Computed values

Task: estimate the r2SCAN meta-GGA result for Ta2NbW3Al2 in C2.
Answer: mean Ta–neighbor distance (14 nearest neighbors) 2.951 angstrom and mean Nb–neighbor distance (14 nearest neighbors) 2.953 angstrom

Q: What does r2SCAN meta-GGA give for Ta2Nb2W5 in Immm?
A: The mean Ta–neighbor distance (14 nearest neighbors) is 2.988 angstrom.

Task: estimate the r2SCAN meta-GGA result for Ta2WPt in Ama2.
Answer: mean Ta–neighbor distance (14 nearest neighbors) 2.976 angstrom

Task: estimate the r2SCAN meta-GGA result for ordered Ta0.5Nb1.5Au in Imma.
Answer: mean Ta–neighbor distance (14 nearest neighbors) 3.036 angstrom